Simulation summary

Within r2SCAN+U+rVV10, alpha-VNaO2 is found to have a mass per unit volume of 4.25 g cm⁻³. InCo2NaS4 (P-3m1, #164) was studied in r2SCAN+rVV10, where its calculated energy gap equals 1.07 eV. CuLuPbSe3 (Cmcm, #63) was studied in HSE06, where its calculated minimum direct energy gap equals 2.16 eV. Within HSE06, AgScSe2 (R3m) is found to have a calculated energy gap of 1.73 eV. Ni5Sc2Y3Sb5 (Imm2, #44) was studied in r²SCAN, where its magnetic moment equals 0.00 μ_B/atom. Within r²SCAN, copper iron selenide (I-42d, #122) is found to have a magnetic moment of 0.00 μ_B/atom. Co2Cs2O5 (P-3c1, #165) was studied in a learned potential, on a structure that the potential relaxed and DFT didn't, where its MLIP-relaxed volume (no DFT relaxation) equals 22.84 Å3/atom, its ΔEf with both energy and relaxation from an ML potential instead of DFT equals -1.174 eV per atom and its ML-potential decomposition energy (negative if stable, structure relaxed by the potential and not by DFT) equals 215 meV per atom. Within r²SCAN, KZnGe (P63/mmc) is found to have a magnetic moment of 0.13 μ_B/atom.